First-principles data

formula, system, method, remark, result
surface reaction NH3_ads → NH2_ads + H_ads on Ru(10-15) with 8.9 × 10¹⁴ cm⁻² of preadsorbed O, 1.35 nm² cell, rev-vdW-DF2, "this method missed its lab check on clean surfaces' barriers; the barrier may be too high, as the path starts above the reactants' lowest state; the layer rearranges into a higher form than its reference, and a lower one may exist; the search may have missed a lower arrangement of the layer; any barrier to entering the layer is left out", saddle-point energy with respect to the gaseous reactant 0.13 eV
surface reaction CH3OH_ads → CH2OH_ads + H_ads on Rh(111) with 3.0 × 10¹⁴ cm⁻² of preadsorbed CH2CHCH2, 1.01 nm² cell, r2SCAN+rVV10//rev-vdW-DF2, the same calculation in rev-vdW-DF2 missed its lab check on clean surfaces' barriers; any barrier to entering the layer is left out; the slab's lower magnetic state isn't used, saddle-point energy with respect to the gaseous reactant 0.04 eV
reaction Cu(hfac)2* → Cu(CF3C(O)CC(CF3)O)(hfac)* + H* on Al-terminated θ-CuAl2(001) precovered with 15.9 Al per nm², "1.83 nm² cell, hfac: hexafluoroacetylacetonate", r2SCAN+rVV10//rev-vdW-DF2, "the same calculation in rev-vdW-DF2 missed its lab check on clean surfaces' barriers; only an estimate, as no saddle converged", saddle-point energy with respect to the gaseous reactant -2.31 eV
reaction AlI* → Al* + I* on Al/Ni-terminated NiAl(110) precovered with 3.2 I per nm², 0.94 nm² cell, RPBE//rev-vdW-DF2, "the barrier may be too high, as the path starts above the reactants' lowest state; any barrier to entering the layer is left out; an earlier saddle may be higher", saddle-point energy with respect to the gaseous reactant -0.32 eV
surface reaction NH3_ads → NH2_ads + H_ads on Mo(110) with 4.5 × 10¹⁴ cm⁻² of preadsorbed N(CH3)2, 1.12 nm² cell, r2SCAN+rVV10//rev-vdW-DF2, "the same calculation in rev-vdW-DF2 missed its lab check on clean surfaces' barriers; the barrier may be too high, as the path starts above the reactants' lowest state; the layer rearranges into a higher form than its reference, and a lower one may exist; any barrier to entering the layer is left out", saddle-point energy with respect to the gaseous reactant 0.12 eV
the reaction HCl* → Cl* + H* on Si-terminated CoSi2(111) precovered with 8.1 Cl per nm², 1.12 nm² cell, optB88-vdW//rev-vdW-DF2, "the same calculation in rev-vdW-DF2 missed its lab check on clean surfaces' barriers; the barrier may be too high, as the path starts above the reactants' lowest state; the surface itself rearranges", "saddle-point energy with respect to the gaseous reactant 1.70 eV; transition-state destabilisation relative to the clean surface, both energies referenced to the gas (positive = less stable) 1.69 eV"
reaction AlH3(N(CH3)3)* → AlH2(N(CH3)3)* + H* on Ir(111) precovered with 11.6 F per nm², 1.03 nm² cell, r2SCAN+rVV10//rev-vdW-DF2, the same calculation in rev-vdW-DF2 missed its lab check on clean surfaces' barriers; the saddle has no imaginary mode on a rigid slab, saddle-point energy with respect to the gaseous reactant -7.42 eV
the reaction Al(iPr-amd)I2* → Al(iPr-amd)I* + I* on Al/Co-terminated CoAl(110), "iPr-amd: N,N'-diisopropylacetamidinate", optB88-vdW//rev-vdW-DF2, the same calculation in rev-vdW-DF2 missed its lab check; the program warned about an electronic state, saddle-point energy with respect to the gaseous reactant -3.36 eV
surface reaction SiH3Cl_ad → SiH2Cl_ad + H_ad on Si-terminated MoSi2(112) (tetragonal phase) in the presence of 12.1 coadsorbed O per nm², 1.24 nm² cell, RPBE//rev-vdW-DF2, the layer has a lower arrangement that the search missed; the surface itself rearranges; may include a further rebuilding of the surface, saddle-point energy with respect to the gaseous reactant 1.51 eV
elementary reaction SiH3Cl* → SiH2Cl* + H* on the Si-terminated (111) surface of C54-phase TiSi2 at a preadsorbed Cl coverage of 10.3 nm⁻², 1.36 nm² cell, RPBE//rev-vdW-DF2, "the layer has a lower arrangement that the search missed; the surface itself rearranges; counts from the reactant's rearranged layer; the top may be too high, as its layer is in a higher form than the reactant's; may include a further rebuilding of the surface", saddle-point energy with respect to the gaseous reactant 2.13 eV
"*SiH2I2 → *SiHI2 + *H on t-WSi2(112) (tetragonal phase, Si-terminated)", -, RPBE//rev-vdW-DF2, -, saddle-point energy with respect to the gaseous reactant 0.46 eV
reaction NiCp2* → Ni(cyclo[CCHCHCHCH])(Cp)* + H* on Ni/Si-terminated NiSi(111) precovered with 1.9 (Cp) per nm², 1.54 nm² cell, r2SCAN+rVV10//rev-vdW-DF2, the same calculation in rev-vdW-DF2 missed its lab check on clean surfaces' barriers; any barrier to entering the layer is left out, saddle-point energy with respect to the gaseous reactant -0.45 eV